formula, symmetry, case, method, remark, result
Hf2Pt3S7Se3, Cm, -, HSEsol+SOC, -, computed minimum direct band gap 1.238 eV
ScIrO4, P2_1/c, "(010) face, 7.6 Å thick layer", HISS+SOC, doubtful, computed minimum direct band gap 1.347 eV
SrPb2F6, Immm, "(001) surface, 12.4 Å film", HLE16, -, computed minimum direct band gap 6.303 eV
Bi2InS4I, C2/m, "(010) face, 3.9 Å thick layer", DFT (LDA), -, computed minimum direct band gap 2.029 eV
CaMgO2, -, "film, in (010) orientation,, thickness: approx. 9 Å", DFT-HSE06, -, computed minimum direct band gap 4.275 eV
FrAgS, Cmcm, -, HSE12, -, computed minimum direct band gap 3.149 eV
BaPb2C2O6F2, R-3m, "nanosheet, 2-layer", HSE12s, -, computed minimum direct band gap 5.574 eV
BeZnSe2, Pmc2_1, -, DFT-HSE06, -, computed minimum direct band gap 3.415 eV
Cd2HgSeTe2, Cmc2_1, "(010) face, 3.9 Å thick layer", DFT-HSE06, -, computed minimum direct band gap 2.193 eV
IrAlF6, R-3, "(10-10) face, 7.1 Å thick layer", HISS, -, computed minimum direct band gap 3.433 eV
In7GaSe5S3, Pm, "nanosheet, 2-layer", rVV10, -, computed minimum direct band gap 0.913 eV
Ca2PN3, Cmce, "(001) face, 11.2 Å thick layer", HISS, -, computed minimum direct band gap 3.931 eV
MgTl2SiTe4, I-42m, "(100) face, 4.2 Å thick layer", DFT-HSE06, -, computed minimum direct band gap 1.471 eV
CaPtH4, Immm, "(001) face, 10.2 Å thick layer", DFT-HSE06, -, computed minimum direct band gap 2.506 eV
Cs3Ag2Cl3Br2, I4/mmm, "(100) face, 10.2 Å thick layer", HISS, -, computed minimum direct band gap 4.605 eV
SrBi2O4, R-3m, "nanosheet, 2-layer", HSE06+D3, -, computed minimum direct band gap 3.892 eV; harmonic average of the effective mass of holes over crystal directions 0.745 mₑ